Simulation summary

compound & symmetry & case & method & remark & result \\
\hline
intermetallic RbBaBi & P4/nmm & - & MGGAC & - & calculated minimum vertical band gap 1.539 eV \\
Al2 Ge1 Se1 & I$\bar{4}$2d & biaxial ε$_∥$ = +2%, (001) plane & DFT (PBEsol) & without LO-TO splitting & top zone-centre optical mode 375 cm-1 \\